## loss of one F atom from adsorbed WF2 to the W(110) surface, leaving WF* and F*
r2SCAN+rVV10//rev-vdW-DF2 results
remark: the same calculation in rev-vdW-DF2 missed its lab check
transition-state energy relative to the adsorbed reactant: 0.79 eV

## the reaction Hacac* → acac* + H* on Co/Si-terminated CoSi(100), Hacac: acetylacetone (enol), acac: acetylacetonate
harmonic transition-state theory on r2SCAN+rVV10//rev-vdW-DF2 results
remark: the same calculation in rev-vdW-DF2 missed its lab check on barriers; the slab's lower magnetic state isn't used
log10(k1/s⁻¹), forward step, T = 200 °C: 7.6
log10(k1/s⁻¹), forward step, T = 300 °C: 8.7
log10(k1/s⁻¹), forward step, T = 400 °C: 9.4
common logarithm of the rate constant of the back reaction in s⁻¹ per site, at 300 °C and unit coverages: 4.1
log10 of the reaction probability per incident gas molecule at 300 °C: 0.0

## the reaction CH3C(O)2CHC(CH)O* + O* → CH3C(O)2CC(CH)O* + OH* on Ru(10-15)
r2SCAN+rVV10//rev-vdW-DF2 results
remark: the same calculation in rev-vdW-DF2 missed its lab check
ΔE‡ from the separately adsorbed reactants: 1.92 eV

## zinc-blende GaP (space group F-43m), vacancy of Ga next to a vacancy of P, charge -1, spin 1/2, about Cs symmetry, nucleus: Ga with 3 P at 2.31 to 2.32 Å, 4.21 Å from the atom with the most spin
HSE06 results
remark: this charge is never the stable one; the isotropic part lacks core polarization
⁶⁹Ga A-tensor eigenvalue of least magnitude: 31.9 MHz
intermediate-magnitude principal value of the ⁶⁹Ga hyperfine tensor: 32.6 MHz
gallium-69 hyperfine parameter along the principal axis of strongest coupling: 109 MHz

## polar orthorhombic (Pca21) HfO2 with 12.5% Ce on the cation sites, the dopants clustered on neighbouring sites, Pbcm-mediated uniform switching, O displaced through the metal planes, Hf28Ce4O64 supercell, no external stress
PBEsol results
remark: not checked against measurements
ferroelectric switching barrier: 162.5 meV per formula unit
reaction energy of polarization switching, E_final − E_initial, without dopant rearrangement: 0.1 meV per formula unit
spontaneous polarisation along c, taken as half the switched charge: 71.8 μC/cm2

## KCu4Sb2 (space group R-3m), r2SCAN structure
PBEsol + Boltzmann transport with a constant mean free path results
remark: the same calculation in r2SCAN missed its lab check; the mean Hall coefficient's sign depends on the scattering that is assumed; so anisotropic that a polycrystal's value can lie far from the mean; numerically unsure, as it hardly conducts in one direction
ordinary Hall coefficient for B ∥ a and ωcτ ≪ 1 at 295 K (RH < 0 for electrons): 20.9 ×10⁻¹⁰ m³/C
initial slope dρ_H/dB of the ordinary Hall resistivity at 295 K for B ∥ c (negative if electron-like): 4.99 ×10⁻¹⁰ m³/C
direction-averaged ordinary low-field Hall coefficient RH at 295 K (negative for electrons): 15.6 ×10⁻¹⁰ m³/C

## a-Al2O3 with an OH site density of 7.2 sites/nm², reaction MoCl5 → MoCl4* + Cl* at a full inhibitor layer of butylsilane (bound by SiH3(nBu) + H* → SiC4H11* + H2; 2.7 per nm²), less one molecule per cell,, surface cell area 1.11 nm²
optB88-vdW//r2SCAN+rVV10 results
remark: not checked against measurements; in the adsorbed product the ligand only bridges to the surface; one patch of a glass that a learned potential made; the slab has a lower form
ΔE_rxn (separated reactants → adsorbed products): -1.17 eV

## gaseous Mo(CO)4(N2), name: tetracarbonyl(dinitrogen)molybdenum
B2GP-PLYP-D3(BJ)//ωB97X-D3(BJ) results
IP_vert: 8.40 eV